Simulation summary

Q: What does WC give for ScNi4Au (space group F-43m)?
A: The mean density of states in a window of roughly ±0.2 eV centred on EF is 1.069 states/eV per atom.